First-principles data

Q: What does LAK give for the Mg-Pt-Ga compound MgPt2Ga in Fm-3m?
A: The atomic volume is 15.4 Å3/atom.

Task: estimate the GGA-PBEsol result for TaSnSe2 in P63/mmc.
Answer: mean density of states in a window of roughly ±0.2 eV centred on E_F 0.358 states/eV per atom, isotropic shear modulus μ (Hill approximation) 26.52 GPa, isotropic Young's modulus in the Voigt–Reuss–Hill (VRH) scheme 70.63 GPa, single-crystal elastic constant C11 139.7 GPa, single-crystal elastic constant C12 37.60 GPa and single-crystal elastic constant C13 24.97 GPa

Q: What does GGA-PBEsol give for the Sr-Li-Bi compound SrLiBi in P-6m2?
A: The theoretical energy band gap is 0.17 eV.

Task: estimate the HSE result for Ni3Si (nickel silicide) in Fm-3m.
Answer: mean density of states in a window of roughly ±0.2 eV centred on E_F 0.429 states/eV per atom and mean Fermi speed 7.181 10⁵ m/s

Task: estimate the MACE-MPA-0 (machine-learned potential) result for Pb5S5SeSn in P3m1.
Answer: single-crystal elastic constant C44 31.59 GPa, Poisson's ratio ν_H in the Hill approximation 0.293, polycrystalline longitudinal elastic wave velocity v_l 3.288 km s⁻¹, polycrystalline shear wave velocity 1.778 km s⁻¹ and Debye temperature from elastic wave velocities 196.0 K

Q: What does r²SCAN give for IrIn2 in Fddd (-2.25% uniaxial strain along [100]) (remark: doubtful: the result may have an error that comes from the set-up or the analysis)?
A: The maximum first-shell bond length around indium is 3.160 Å.

Task: estimate the r²SCAN result for C6H28N6S6Sn2 in P-1.
Answer: frequency of the lowest Γ-point optical mode (negative values denote imaginary frequencies) 40.24 cm^-1

Task: estimate the optB88-vdW result for ZnCoSe2 (zinc cobalt selenide) in P-4m2 (remark: not the ground state).
Answer: mean density of states in a window of roughly ±0.2 eV centred on E_F 0.667 states/eV per atom, mean Fermi speed 2.134 10⁵ m/s, spin polarization near the Fermi level -21.00 % and maximum site-projected spin moment 2.103 Bohr magnetons